Q: What does r2SCAN+rVV10 give for orthorhombic TlH2SCl (Pmma)?
A: The density is 3.97 g/cm³, the decomposition energy (negative if stable) is 51 meV per atom and the atomization energy per atom is 2.82 eV per atom.

Task: estimate the r2SCAN+rVV10 result for LaPaN2Se (Amm2).
Answer: density 7.77 g/cm³, decomposition energy (negative if stable) -20 meV per atom and atomization energy per atom 6.79 eV per atom

Q: What does r²SCAN give for orthorhombic CuMgVO4 (Cmcm)?
A: The density is 4.39 g/cm³, the decomposition energy (negative if stable) is 19 meV per atom and the atomization energy per atom is 5.37 eV per atom.

Q: What does r²SCAN give for hexagonal MgGaGe (P-62m)?
A: The density is 4.85 g/cm³, the atomization energy per atom is 2.84 eV per atom and the D(EF) is 0.39 per eV per atom.

Task: estimate the r2SCAN+rVV10 result for monoclinic Si2PF11 (Cm).
Answer: density 2.29 g/cm³ and decomposition energy (negative if stable) 13 meV per atom

Q: What does r²SCAN give for LiZnB3C3 (C2/m)?
A: The density is 3.31 g/cm³, the decomposition energy (negative if stable) is 121 meV per atom and the atomization energy per atom is 5.64 eV per atom.

Task: estimate the r²SCAN result for hexagonal Ag3O (P63/mcm).
Answer: density 9.14 g/cm³, decomposition energy (negative if stable) 189 meV per atom, atomization energy per atom 2.80 eV per atom and D(EF) 0.40 per eV per atom

Task: estimate the r2SCAN+rVV10 result for rhombohedral RbC4H (R-3m).
Answer: density 2.26 g/cm³, decomposition energy (negative if stable) 70 meV per atom, atomization energy per atom 5.71 eV per atom and D(EF) 0.16 per eV per atom

Task: estimate the r2SCAN+rVV10 result for orthorhombic Hg2SiF6 (P212121).
Answer: density 7.05 g/cm³ and atomization energy per atom 3.83 eV per atom

Q: What does r2SCAN+rVV10 give for CaGaSi (P-6m2)?
A: The density is 3.58 g/cm³, the atomization energy per atom is 3.89 eV per atom and the D(EF) is 0.35 per eV per atom.

Task: estimate the r²SCAN result for orthorhombic KSCN (Pmn21).
Answer: density 1.63 g/cm³, decomposition energy (negative if stable) 48 meV per atom and atomization energy per atom 4.56 eV per atom
As measured, KSCN (Pbcm) has a density of 1.886 g/cm³ (printed as relative density).

Task: estimate the r2SCAN+U result for Ni2ScSbO6 (R3).
Answer: density 5.81 g/cm³ and decomposition energy (negative if stable) -1 meV per atom